Computed values

* fully strained Al0.25Ga0.75As on GaAs(001), interface #1: HSE06 (remark: the alloy is an ordered stand-in; not checked against measurements) conduction band offset (CBM of Al0.25Ga0.75As less that of GaAs) 0.19 eV
* stack of pseudomorphic Si0.5Ge0.5 on Si(001), interface #2: HSE06 (remark: not checked against measurements) conduction band offset (CBM of Si less that of Si0.5Ge0.5) -0.12 eV
* fully strained In0.5Ga0.5P on GaAs(001), interface #2: HISS (remark: the alloy is an ordered stand-in; not checked against measurements) conduction band offset (CBM of In0.5Ga0.5P less that of GaAs) 0.14 eV
* stack of pseudomorphic Ge on Si(001), interface #2: TASK (remark: not checked against measurements) conduction band offset (CBM of Si less that of Ge) -0.49 eV
* a stack of pseudomorphic Si0.75Ge0.25 on Si(001), interface 2: TASK (remark: not checked against measurements) conduction band offset (CBM of Si less that of Si0.75Ge0.25) -0.07 eV
* bilayer heterojunction with a MoS2 top layer and a polar CuInP2Se6 bottom layer, commensurate 2×2/1×1 heterobilayer, strain applied to the polar layer, whose dipole points at MoS2 on its Cu side: optB86b-vdW (remark: not checked against measurements) conduction-band offset (CBO) of MoS2 with respect to the polar layer 0.071 eV, conduction band minimum of MoS2 relative to the vacuum level below the polar layer -4.575 eV
* stack of pseudomorphic Ge on Si0.25Ge0.75(001), interface #1: r²SCAN (remark: not checked against measurements) conduction band offset (CBM of Si0.25Ge0.75 less that of Ge) -0.07 eV
* single-layer BN stacked on polar single-layer Ga2Se3 with the α-In2Se3 structure, √7×√7 on √3×√3 cells, rotated by 11°, the polar layer strained to fit, the polar layer's dipole towards BN, which lies on its fourfold side: optB86b-vdW (remark: not checked against measurements) conduction-band offset (CBO) of BN with respect to the polar layer 2.742 eV, conduction band minimum of BN relative to the vacuum level below the polar layer -2.554 eV
* bilayer heterojunction with a PtS2 top layer and a polar CuInP2S6 bottom layer, polar layer strained into a √3×√3 on 1×1 coincidence cell at 30° rotation, with both its copper side and its dipole facing PtS2: HSE06 on r2SCAN+rVV10 geometries (remark: not checked against measurements) conduction-band offset (CBO) of PtS2 with respect to the polar layer -0.743 eV, conduction band minimum of PtS2 relative to the vacuum level below the polar layer -4.866 eV
* fully strained Al0.5Ga0.5N on GaN(0001), interface 2, between N-face (000-1) GaN and Al0.5Ga0.5N: HSE06 (remark: the alloy is an ordered stand-in; not checked against measurements) conduction band offset (CBM of Al0.5Ga0.5N less that of GaN) 0.59 eV
* single-layer PtS2 on top of polar single-layer α-In2Se3, 2×2/√3×√3 interface, twist θ = 30°, polar sheet strained to commensurability, its P toward PtS2, contact on its CN = 4 side: rev-vdW-DF2 (remark: not checked against measurements) conduction-band offset (CBO) of PtS2 with respect to the polar layer -0.121 eV, conduction band minimum of PtS2 relative to the vacuum level below the polar layer -5.820 eV
* fully strained AlAs on GaAs(001), interface #2: HSE06 (remark: not checked against measurements) conduction band offset (CBM of AlAs less that of GaAs) 0.21 eV